Computed values

amorphous TiO2 film surface with an areal OH density of 4.1/nm², reaction O-H* + RuCpEt(CO)2 → O-Ru(C5H5)(CO)2* + C2H6 (RuCpEt(CO)2 = dicarbonyl(cyclopentadienyl)(ethyl)ruthenium), 1.46 nm² cell; HSE06-D3(BJ)//r²SCAN+rVV10 (remark: r2SCAN+rVV10 missed its lab check on barriers; one patch of a glass that a learned potential made); activation barrier (from the adsorbed state) 1.14 eV; transition-state energy (relative to the separated reactants) -0.03 eV
Ti-alloyed polar Pca2₁ HfO2 with Ti on 6.25% of cation sites, (111) film at -3% biaxial strain, one quasi-random Hf30Ti2O64 cell, uniform polarization reversal through the tetragonal structure; PBEsol (remark: not checked against measurements); switching barrier 39.3 meV per formula unit; energy of the reversed state relative to the start, with the dopants left in place -3.4 meV per formula unit; spontaneous polarization (half the charge switched along c) 60.5 μC/cm²